{"compound": "MgHgS2", "space_group": "P3m1", "method": "MACE-MPA-0+D3(BJ) (machine-learned potential)", "lowest zone-center optical phonon frequency (negative if imaginary) [cm^-1]": 47.48}
{"compound": "Ga5N2PAs2", "space_group": "No. 160", "method": "PET-MAD-S 1.6 (machine-learned potential)", "lowest zone-center optical phonon frequency (negative if imaginary) [cm^-1]": 53.26}
{"compound": "Ti2TaFe", "space_group": "I4/mmm", "method": "PET-OMat-S (machine-learned potential)", "lowest zone-center optical phonon frequency (negative if imaginary) [cm^-1]": 103.9}
{"compound": "Sc-Zn compound Sc6Zn7", "space_group": "No. 166", "method": "MACE-MPA-0 (machine-learned potential)", "lowest zone-center optical phonon frequency (negative if imaginary) [cm^-1]": 68.99}